Calculated properties

LiCuInS3 [Imm2] | revPBE+D3(BJ) | mean atomic volume 17.9 Å³/atom
Zr2Fe3Ge [P63/mmc], +3% uniaxial strain along [0001] | SevenNet-0 (machine-learned potential) | mean atomic volume 15.1 Å³/atom
YAl3N4 [Cmmm], +3% biaxial strain parallel to (001) | MACE-MPA-0+D3(BJ) (machine-learned potential) | mean atomic volume 10.4 Å³/atom
In6TeSe2S3 [Cm], -3.6% axial strain in the [100] direction | PBE+D3(BJ) | mean atomic volume 28.4 Å³/atom